DFT results

| Crystal | Case | Theory | Remark | Result |
|---|---|---|---|---|
| bilayer of H-WSTe (S-W-Te from the bottom) on WSe2 with its upper layer shifted 5/6 of the cell's long diagonal from AbA AbA stacking | sites lettered from the bottom, anions in capitals, strained to a common lattice, AbA BcB is at 1/3 | r2SCAN+rVV10 | not checked against measurements | stacking energy relative to AbA BcB 51.33 meV per unit cell; vertical distance between the nearest atomic planes of adjacent layers 3.519 Å; potential step ΔV (upper minus lower vacuum) 1421.7 mV |
| parallel bilayer of H-MoTe2 midway between AbA BcB and AbA CaC stacking | biaxial strain of +1%, stacking sequence read from the bottom up, capital letters denote anions | LDA | not checked against measurements | stacking energy relative to AbA BcB 28.21 meV per unit cell; vertical distance between the nearest atomic planes of adjacent layers 3.488 Å |
| a parallel bilayer of MoSe2 in AbA AbA stacking | at -2% biaxial strain, sites lettered from the bottom, anions in capitals | optB86b-vdW | not checked against measurements; sensitive to the choice of valence shells | stacking energy relative to AbA BcB 68.24 meV per unit cell; vertical distance between the nearest atomic planes of adjacent layers 3.794 Å |
| Janus WSSe (Se-W-S from bottom to top) on monolayer MoSe<sub>2</sub> with AbA CaC stacking | stacking sequence read from the bottom up, capital letters denote anions, lattice-matched by strain | optB86b-vdW | not checked against measurements; sensitive to the choice of valence shells | stacking energy relative to AbA BcB -1.53 meV per unit cell; vertical distance between the nearest atomic planes of adjacent layers 3.207 Å |
| a bilayer of MoSSe (S-Mo-Se from the bottom) in AbA CaC stacking | sites lettered from the bottom, anions in capitals | r2SCAN+rVV10 | not checked against measurements | stacking energy relative to AbA BcB 5.86 meV per unit cell; potential step ΔV (upper minus lower vacuum) 1441.4 mV; sheet density of electrons donated by the lower layer to the upper layer 1.33 ×10¹² cm⁻² |
| bilayer of H-MoSTe (Te-Mo-S from the bottom) on WSe2 in AbA AbA stacking | stacking sequence read from the bottom up, capital letters denote anions, lattice-matched by strain | r2SCAN+rVV10 | not checked against measurements | stacking energy relative to AbA BcB 62.63 meV per unit cell; vertical distance between the nearest atomic planes of adjacent layers 4.055 Å; potential step ΔV (upper minus lower vacuum) -1471.7 mV |
| AA-stacked bilayer WS<sub>2</sub> (parallel, AbA AbA) | biaxial strain of -1%, stacking sequence read from the bottom up, capital letters denote anions | rev-vdW-DF2 | not checked against measurements; sensitive to the choice of valence shells | stacking energy relative to AbA BcB 65.81 meV per unit cell; vertical distance between the nearest atomic planes of adjacent layers 3.646 Å |
| parallel-stacked bilayer MoS<sub>2</sub> at the midpoint of the sliding path from AbA BcB to AbA CaC | biaxial strain of -4%, stacking sequence read from the bottom up, capital letters denote anions | optB86b-vdW | not checked against measurements; sensitive to the choice of valence shells | stacking energy relative to AbA BcB 12.79 meV per unit cell; vertical distance between the nearest atomic planes of adjacent layers 3.213 Å |
| parallel-stacked bilayer WSe<sub>2</sub> at the midpoint of the sliding path from AbA BcB to AbA CaC | biaxial strain of -2%, stacking sequence read from the bottom up, capital letters denote anions | optB86b-vdW | not checked against measurements; sensitive to the choice of valence shells | stacking energy relative to AbA BcB 14.39 meV per unit cell; vertical distance between the nearest atomic planes of adjacent layers 3.337 Å |